[DFT (PBE)] ordered Sc0.25In0.25Al0.5N (P4mm, #99): calculated smallest direct gap = 0.859 eV
[HSE06@PBE] wurtzite MgSe (P63mc), at 3 GPa: calculated smallest direct gap = 3.812 eV [experiment: MgSe (zincblende, F-43m) at ambient pressure: band gap 4.0 eV]
[DFT (PBEsol)] rock-salt CsF, at 3 GPa: calculated smallest direct gap = 5.422 eV
[rSCAN] gallium yttrium nitride GaYN2 (P-4m2, #115): calculated smallest direct gap = 2.172 eV
[PBE0@PBE] AlBNP (R3m, #160): calculated smallest direct gap = 3.203 eV
[DFT (PBE)] ordered Sn0.5Ge0.5O2 (I-4m2, #119), (100)-plane biaxial strain: -3%: calculated smallest direct gap = 2.133 eV
[PBE0] ordered In0.5Sc0.5N (P-4m2, #115): calculated smallest direct gap = 3.654 eV
[GW (G0W0@PBE)] ordered Mg0.5Zn0.5Se (P3m1, #156), (0001)-plane biaxial strain: -1.5%: calculated smallest direct gap = 2.949 eV
[DFT (LDA)] rock-salt NaBr (Fm-3m), +3% biaxial strain in the (111) plane: calculated smallest direct gap = 3.599 eV [experiment: unstrained NaBr (rock-salt, Fm-3m): band gap 7.5 eV (approximate)]
[hybrid DFT (HSE06)] ordered Cd0.5Hg0.5Te (P3m1, #156): calculated smallest direct gap = 0.515 eV
[hybrid DFT (HSE06)] lanthanum iodide LaI3 (Fm-3m, #225): calculated smallest direct gap = 2.416 eV
[GW (G0W0@PBE)] ordered Sc0.5Al0.5N (P-4m2, #115), keeping the GaAlN2 lattice: calculated smallest direct gap = 4.229 eV